Calculated properties

r2SCAN run on C15 CaPd2 (space group Fd-3m), r2SCAN structure finished: product ρλ of resistivity and mean free path (constant mean free path) = 16.0 ×10⁻¹⁶ Ω m²
PBEsol run on mitrofanovite Pt₃Te₄ (space group R3̄m), r2SCAN structure (remark: without dispersion, so weakly bound layers or chains may lie too far apart) finished: product ρλ of resistivity and mean free path (constant mean free path, along a) = 16.6 ×10⁻¹⁶ Ω m², product ρλ of resistivity and mean free path (constant mean free path, along c) = 41.7 ×10⁻¹⁶ Ω m², product ρλ of resistivity and mean free path (constant mean free path, from the conductivity's mean over directions) = 20.8 ×10⁻¹⁶ Ω m²
r2SCAN run on Au₃SrGe (space group P4/nmm), r2SCAN structure finished: product ρλ of resistivity and mean free path (constant mean free path, along a) = 16.1 ×10⁻¹⁶ Ω m², product ρλ of resistivity and mean free path (constant mean free path, along c) = 11.6 ×10⁻¹⁶ Ω m², product ρλ of resistivity and mean free path (constant mean free path, from the conductivity's mean over directions) = 14.3 ×10⁻¹⁶ Ω m²
r2SCAN + SOC run on CrBa₃N₃ (space group P6₃/m), r2SCAN structure (remark: the structure isn't fully relaxed) finished: product ρλ of resistivity and mean free path (constant mean free path, along a) = 1350 ×10⁻¹⁶ Ω m², product ρλ of resistivity and mean free path (constant mean free path, along c) = 42.7 ×10⁻¹⁶ Ω m², product ρλ of resistivity and mean free path (constant mean free path, from the conductivity's mean over directions) = 121 ×10⁻¹⁶ Ω m²
r2SCAN run on In₃Pd₂ (space group P3̄m1) (remark: not checked against measurements) finished: product ρλ of resistivity and mean free path (constant mean free path, along a) = 13.2 ×10⁻¹⁶ Ω m², product ρλ of resistivity and mean free path (constant mean free path, along c) = 19.5 ×10⁻¹⁶ Ω m², product ρλ of resistivity and mean free path (constant mean free path, averaged over directions) = 14.8 ×10⁻¹⁶ Ω m²
r2SCAN + SOC run on CrB-type YSi (remark: not checked against measurements) finished: product ρλ of resistivity and mean free path (constant mean free path, along a) = 58.6 ×10⁻¹⁶ Ω m², product ρλ of resistivity and mean free path (constant mean free path, along b) = 33.4 ×10⁻¹⁶ Ω m², product ρλ of resistivity and mean free path (constant mean free path, along c) = 8.21 ×10⁻¹⁶ Ω m², product ρλ of resistivity and mean free path (constant mean free path, averaged over directions) = 17.8 ×10⁻¹⁶ Ω m²
PBEsol run on Pb₃RuLa₅ (space group P6₃/mcm), r2SCAN structure finished: product ρλ of resistivity and mean free path (constant mean free path, along a) = 56.3 ×10⁻¹⁶ Ω m², product ρλ of resistivity and mean free path (constant mean free path, along c) = 20.7 ×10⁻¹⁶ Ω m², product ρλ of resistivity and mean free path (constant mean free path, from the conductivity's mean over directions) = 35.7 ×10⁻¹⁶ Ω m²
LAK run on NiZrP₂ (space group P4/nmm), r2SCAN structure finished: product ρλ of resistivity and mean free path (constant mean free path, along a) = 15.3 ×10⁻¹⁶ Ω m², product ρλ of resistivity and mean free path (constant mean free path, along c) = 57.9 ×10⁻¹⁶ Ω m², product ρλ of resistivity and mean free path (constant mean free path, from the conductivity's mean over directions) = 20.3 ×10⁻¹⁶ Ω m²
LAK run on Pt₂MoSi₃ (space group Pmc2₁), r2SCAN structure, axes a < c < b finished: product ρλ of resistivity and mean free path (constant mean free path, along a) = 20.8 ×10⁻¹⁶ Ω m², product ρλ of resistivity and mean free path (constant mean free path, along b) = 49.9 ×10⁻¹⁶ Ω m², product ρλ of resistivity and mean free path (constant mean free path, along c) = 18.7 ×10⁻¹⁶ Ω m², product ρλ of resistivity and mean free path (constant mean free path, from the conductivity's mean over directions) = 24.7 ×10⁻¹⁶ Ω m²
r2SCAN + SOC run on IrSc₂ (space group Fd3̄m), r2SCAN structure finished: product ρλ of resistivity and mean free path (constant mean free path) = 37.8 ×10⁻¹⁶ Ω m²
r2SCAN + SOC run on spinel CuRh2S4 (space group Fd-3m), r2SCAN structure finished: product ρλ of resistivity and mean free path (constant mean free path) = 29.3 ×10⁻¹⁶ Ω m²
LAK run on Sn₂Ni₄Ca (space group I4/mcm), r2SCAN structure finished: product ρλ of resistivity and mean free path (constant mean free path, along a) = 22.5 ×10⁻¹⁶ Ω m², product ρλ of resistivity and mean free path (constant mean free path, along c) = 10.8 ×10⁻¹⁶ Ω m², product ρλ of resistivity and mean free path (constant mean free path, from the conductivity's mean over directions) = 16.5 ×10⁻¹⁶ Ω m²
r2SCAN + SOC run on Mg₄BaGe₃ (space group P4/mmm), r2SCAN structure (remark: its Fermi surface is small, so slight doping could change this greatly) finished: product ρλ of resistivity and mean free path (constant mean free path, along a) = 164 ×10⁻¹⁶ Ω m², product ρλ of resistivity and mean free path (constant mean free path, along c) = 196 ×10⁻¹⁶ Ω m², product ρλ of resistivity and mean free path (constant mean free path, from the conductivity's mean over directions) = 173 ×10⁻¹⁶ Ω m²
PBEsol run on PdYSi (space group Pmmn), r2SCAN structure, axes a < c < b finished: product ρλ of resistivity and mean free path (constant mean free path, along a) = 17.6 ×10⁻¹⁶ Ω m², product ρλ of resistivity and mean free path (constant mean free path, along b) = 25.6 ×10⁻¹⁶ Ω m², product ρλ of resistivity and mean free path (constant mean free path, along c) = 43.3 ×10⁻¹⁶ Ω m², product ρλ of resistivity and mean free path (constant mean free path, from the conductivity's mean over directions) = 25.2 ×10⁻¹⁶ Ω m²
PBEsol run on beta-SnLi, r2SCAN structure finished: product ρλ of resistivity and mean free path (constant mean free path, along a) = 20.2 ×10⁻¹⁶ Ω m², product ρλ of resistivity and mean free path (constant mean free path, along c) = 20.0 ×10⁻¹⁶ Ω m², product ρλ of resistivity and mean free path (constant mean free path, from the conductivity's mean over directions) = 20.1 ×10⁻¹⁶ Ω m²
r2SCAN + SOC run on PtBaP (space group P2₁3), r2SCAN structure finished: product ρλ of resistivity and mean free path (constant mean free path) = 59.0 ×10⁻¹⁶ Ω m²
r2SCAN run on AuCu3-type In₃Y, r2SCAN structure finished: product ρλ of resistivity and mean free path (constant mean free path) = 11.3 ×10⁻¹⁶ Ω m²
r2SCAN + SOC run on Zr₂Mg (space group R3̄m), r2SCAN structure finished: product ρλ of resistivity and mean free path (constant mean free path, along a) = 14.8 ×10⁻¹⁶ Ω m², product ρλ of resistivity and mean free path (constant mean free path, along c) = 99.4 ×10⁻¹⁶ Ω m², product ρλ of resistivity and mean free path (constant mean free path, from the conductivity's mean over directions) = 20.6 ×10⁻¹⁶ Ω m²
r2SCAN run on Al₂SrSi₂ (space group P3̄m1), r2SCAN structure finished: product ρλ of resistivity and mean free path (constant mean free path, along a) = 113 ×10⁻¹⁶ Ω m², product ρλ of resistivity and mean free path (constant mean free path, along c) = 313 ×10⁻¹⁶ Ω m², product ρλ of resistivity and mean free path (constant mean free path, from the conductivity's mean over directions) = 143 ×10⁻¹⁶ Ω m²
LAK run on MoPt2-type Ni₂V (remark: not checked against measurements) finished: product ρλ of resistivity and mean free path (constant mean free path, along a) = 4.18 ×10⁻¹⁶ Ω m², product ρλ of resistivity and mean free path (constant mean free path, along b) = 6.96 ×10⁻¹⁶ Ω m², product ρλ of resistivity and mean free path (constant mean free path, along c) = 20.8 ×10⁻¹⁶ Ω m², product ρλ of resistivity and mean free path (constant mean free path, averaged over directions) = 6.96 ×10⁻¹⁶ Ω m²
HSE06 run on NiTiAs (space group Pnma), r2SCAN structure, axes b < a < c finished: product ρλ of resistivity and mean free path (constant mean free path, along a) = 17.9 ×10⁻¹⁶ Ω m², product ρλ of resistivity and mean free path (constant mean free path, along b) = 28.1 ×10⁻¹⁶ Ω m², product ρλ of resistivity and mean free path (constant mean free path, along c) = 24.9 ×10⁻¹⁶ Ω m², product ρλ of resistivity and mean free path (constant mean free path, from the conductivity's mean over directions) = 22.8 ×10⁻¹⁶ Ω m²
r2SCAN run on Hf5Ge3 (space group P63/mcm), r2SCAN structure finished: product ρλ of resistivity and mean free path (constant mean free path, along a) = 30.9 ×10⁻¹⁶ Ω m², product ρλ of resistivity and mean free path (constant mean free path, along c) = 15.8 ×10⁻¹⁶ Ω m², product ρλ of resistivity and mean free path (constant mean free path, from the conductivity's mean over directions) = 23.5 ×10⁻¹⁶ Ω m²
r2SCAN + SOC run on Ca4Ni4Ge3 (space group Cmcm), r2SCAN structure, axes a < b < c finished: product ρλ of resistivity and mean free path (constant mean free path, along a) = 11.1 ×10⁻¹⁶ Ω m², product ρλ of resistivity and mean free path (constant mean free path, along b) = 185 ×10⁻¹⁶ Ω m², product ρλ of resistivity and mean free path (constant mean free path, along c) = 23.2 ×10⁻¹⁶ Ω m², product ρλ of resistivity and mean free path (constant mean free path, from the conductivity's mean over directions) = 21.7 ×10⁻¹⁶ Ω m²
HSE06 run on Zr₃As₂ (space group Pnma), r2SCAN structure, axes b < c < a finished: product ρλ of resistivity and mean free path (constant mean free path, along a) = 31.9 ×10⁻¹⁶ Ω m², product ρλ of resistivity and mean free path (constant mean free path, along b) = 38.2 ×10⁻¹⁶ Ω m², product ρλ of resistivity and mean free path (constant mean free path, along c) = 28.2 ×10⁻¹⁶ Ω m², product ρλ of resistivity and mean free path (constant mean free path, from the conductivity's mean over directions) = 32.3 ×10⁻¹⁶ Ω m²
PBEsol run on LuAu2 (space group I4/mmm), r2SCAN structure finished: product ρλ of resistivity and mean free path (constant mean free path, along a) = 16.1 ×10⁻¹⁶ Ω m², product ρλ of resistivity and mean free path (constant mean free path, along c) = 14.1 ×10⁻¹⁶ Ω m², product ρλ of resistivity and mean free path (constant mean free path, from the conductivity's mean over directions) = 15.4 ×10⁻¹⁶ Ω m²
RPBE run on V2AlC MAX phase (space group P63/mmc) (remark: not checked against measurements) finished: product ρλ of resistivity and mean free path (constant mean free path, along a) = 9.63 ×10⁻¹⁶ Ω m², product ρλ of resistivity and mean free path (constant mean free path, along c) = 29.3 ×10⁻¹⁶ Ω m², product ρλ of resistivity and mean free path (constant mean free path, averaged over directions) = 12.4 ×10⁻¹⁶ Ω m²
r2SCAN + SOC run on Hf2Ni (space group I4/mcm), r2SCAN structure finished: product ρλ of resistivity and mean free path (constant mean free path, along a) = 43.1 ×10⁻¹⁶ Ω m², product ρλ of resistivity and mean free path (constant mean free path, along c) = 31.2 ×10⁻¹⁶ Ω m², product ρλ of resistivity and mean free path (constant mean free path, from the conductivity's mean over directions) = 38.2 ×10⁻¹⁶ Ω m²
HSE06 run on Ir₂CaGe₂ (space group I4/mmm), r2SCAN structure finished: product ρλ of resistivity and mean free path (constant mean free path, along a) = 23.2 ×10⁻¹⁶ Ω m², product ρλ of resistivity and mean free path (constant mean free path, along c) = 14.1 ×10⁻¹⁶ Ω m², product ρλ of resistivity and mean free path (constant mean free path, from the conductivity's mean over directions) = 19.1 ×10⁻¹⁶ Ω m²
r2SCAN run on CdPt₂Ca₂ (space group Immm), r2SCAN structure, axes a < b < c finished: product ρλ of resistivity and mean free path (constant mean free path, along a) = 11.4 ×10⁻¹⁶ Ω m², product ρλ of resistivity and mean free path (constant mean free path, along b) = 14.0 ×10⁻¹⁶ Ω m², product ρλ of resistivity and mean free path (constant mean free path, along c) = 21.6 ×10⁻¹⁶ Ω m², product ρλ of resistivity and mean free path (constant mean free path, from the conductivity's mean over directions) = 14.6 ×10⁻¹⁶ Ω m²
PBEsol run on Ni₃Hf (space group P6₃/mmc), r2SCAN structure finished: product ρλ of resistivity and mean free path (constant mean free path, along a) = 49.1 ×10⁻¹⁶ Ω m², product ρλ of resistivity and mean free path (constant mean free path, along c) = 18.3 ×10⁻¹⁶ Ω m², product ρλ of resistivity and mean free path (constant mean free path, from the conductivity's mean over directions) = 31.5 ×10⁻¹⁶ Ω m²
HSE06 run on ScAlGe (space group Cmcm), r2SCAN structure, axes a < c < b finished: product ρλ of resistivity and mean free path (constant mean free path, along a) = 14.0 ×10⁻¹⁶ Ω m², product ρλ of resistivity and mean free path (constant mean free path, along b) = 25.2 ×10⁻¹⁶ Ω m², product ρλ of resistivity and mean free path (constant mean free path, along c) = 23.6 ×10⁻¹⁶ Ω m², product ρλ of resistivity and mean free path (constant mean free path, from the conductivity's mean over directions) = 19.6 ×10⁻¹⁶ Ω m²
PBEsol run on fluorite-type Ga₂Pt (remark: not checked against measurements) finished: product ρλ of resistivity and mean free path (constant mean free path) = 8.08 ×10⁻¹⁶ Ω m²